First-principles data

monoclinic Mg3Al2N4 (C2/c), neutral missing magnesium atom (6-fold site), simulation box of 36 atoms / r²SCAN (remark: doubtful: the moment doesn't fit the electron count, so bands are partly filled on this k-mesh) / net spin magnetisation per cell: 0.741 Bohr magnetons / highest spin moment of any atom: 0.172 Bohr magnetons
rhombohedral CdZnSn2O6 (R3), neutral missing cadmium atom, simulation box of 40 atoms / PBEsol / net spin magnetisation per cell: 2 Bohr magnetons / highest spin moment of any atom: 0.154 Bohr magnetons
orthorhombic titania (Cmmm), bismuth at the titanium position (site 2 of 2), 1-in-8 doping, with +3% equibiaxial strain parallel to (110) / PBEsol (remark: doubtful) / net spin magnetisation per cell: 0.477 Bohr magnetons / highest spin moment of any atom: 0.083 Bohr magnetons
siderite (ferrous carbonate), neutral missing carbon atom, simulation box of 30 atoms / PBEsol / net spin magnetisation per cell: 27.4 Bohr magnetons
MgCdZnO3 (P3m1), Cu substituting for Zn, 1 in 4 / PBE / net spin magnetisation per cell: 1 Bohr magnetons / highest spin moment of any atom: 0.586 Bohr magnetons
orthorhombic HfWO5 (Pmma), neutral missing hafnium atom, simulation box of 28 atoms / vdW-DF2 / net spin magnetisation per cell: 4 Bohr magnetons / highest spin moment of any atom: 1.126 Bohr magnetons
monoclinic Ca2WMoO8 (C2), nitrogen at the oxygen position (site 1 of 4), doped with 6.25% nitrogen / WC / net spin magnetisation per cell: 1 Bohr magnetons / highest spin moment of any atom: 0.629 Bohr magnetons
Mg3H4O5 (P-3m1), neutral Mg vacancy (site 2 of 2), 48-atom cell / r²SCAN+rVV10 / net spin magnetisation per cell: 1.961 Bohr magnetons / highest spin moment of any atom: 0.280 Bohr magnetons
hexagonal Ge3Si3N8 (P-6), oxygen at the nitrogen position (next to 3 Ge), doped with 6.25% oxygen / PBE0 (remark: doubtful) / net spin magnetisation per cell: 0.000 Bohr magnetons / highest spin moment of any atom: 0.000 Bohr magnetons
orthorhombic Al4As3Sb (Pmm2), tellurium at the antimony position, substituted fraction x = 1/4 / TPSS (remark: doubtful) / net spin magnetisation per cell: 0.130 Bohr magnetons / highest spin moment of any atom: 0.001 Bohr magnetons
trigonal W2Mo2S3Se5 (P3m1), vanadium at the molybdenum position (site 1 of 2), substituted fraction x = 1/6 / LDA (remark: doubtful) / net spin magnetisation per cell: 0.172 Bohr magnetons / highest spin moment of any atom: 0.061 Bohr magnetons
rhombohedral Ga4Al3As7 (R3m), neutral missing arsenic atom (site 6 of 7), simulation box of 56 atoms / r²SCAN (remark: doubtful: the moment doesn't fit the electron count, so bands are partly filled on this k-mesh) / net spin magnetisation per cell: 0.778 Bohr magnetons / highest spin moment of any atom: 0.064 Bohr magnetons
Sc2F3Br3, Te substituting for Br in a sheet, 1 in 12 / r²SCAN+rVV10 / net spin magnetisation per cell: 1 Bohr magnetons / highest spin moment of any atom: 0.465 Bohr magnetons
half-Heusler TiPtGe (F-43m), bismuth at the germanium position, substituted fraction x = 1/8 / PBE (remark: doubtful: the moment doesn't fit the electron count, so bands are partly filled on this k-mesh) / net spin magnetisation per cell: 0.545 Bohr magnetons / highest spin moment of any atom: 0.061 Bohr magnetons
orthorhombic GeSiO4 (Cmmm), neutral missing silicon atom, simulation box of 24 atoms / vdW-DF-cx (remark: doubtful: the moment doesn't fit the electron count, so bands are partly filled on this k-mesh) / net spin magnetisation per cell: 3.668 Bohr magnetons / highest spin moment of any atom: 0.472 Bohr magnetons
InGaAl2N4 (P-42m), C substituting for N, 1 in 16 / PBE0@PBE / net spin magnetisation per cell: 1 Bohr magnetons / highest spin moment of any atom: 0.161 Bohr magnetons